Task: estimate the r2SCAN ΔSCF on r2SCAN+rVV10 geometries result for a V atom (in C6H14O3V; bonded to 3 O, and to 2 O of the surface) of the adsorbed product of the step O-H* + VO(OiPr)3 → O-VO(OiPr)2* + iPrOH on surface-hydroxylated m-HfO2(-111) (2.3 OH_t and 2.3 OH_br per nm²) (θ = 0.76 nm⁻²) (remark: not checked against measurements; the product may have lower forms; less sure, as electrons probably drifted into a level that the hole pulls down; less sure for a transition metal in a compound).
Answer: core-level V 2p3/2 binding-energy shift (relative to V bonded to 4 O in gaseous VO(OiPr)3) -0.32 eV and final-state (screening) part of the V 2p3/2 shift (relative to V bonded to 4 O in gaseous VO(OiPr)3) -1.19 eV